Calculated properties

an O vacancy near the interface of HfSiO4 on Si(001), 5.6 Å into the amorphous HfSiO4 from interface 1, the upper (001) face of Si against HfSiO4, at a site bonded to 1 Hf + 1 Si by HISS (remark: one site in one model; shallow levels aren't counted; a lower structure may be missing) → energetically favored charge state with E_F at the VBM of silicon 2 e, stable charge q with the Fermi energy at the bottom of the Si conduction band 0.00 e
N-decorated O vacancy close to the interface of Al2O3 on Si(001), a-Al2O3, 0.2 Å from interface 1 = upper Si(001) surface in contact with Al2O3 by HISS (remark: one site in one model; shallow levels aren't counted) → energetically favored charge state with E_F at the VBM of silicon 0.00 e, stable charge q with the Fermi energy at the bottom of the Si conduction band -1 e
N_Si near the SiO2/Si(001) interface, 2.9 Å into the Si from interface 2, at a site bonded to 4 Si by HISS (remark: one site in one model; shallow levels aren't counted) → energetically favored charge state with E_F at the VBM of silicon 1 e, stable charge q with the Fermi energy at the bottom of the Si conduction band -1 e
complex of hydrogen with silicon-site phosphorus close to where Si3N4 meets (001)-oriented Si, 9.3 Å deep in Si, measured from interface 1 by TASK (remark: one site in one model; shallow levels aren't counted; the passivant doesn't stay bonded at the defect; its depth differs with its charge) → energetically favored charge state with E_F at the VBM of silicon 1 e, stable charge q with the Fermi energy at the bottom of the Si conduction band 0.00 e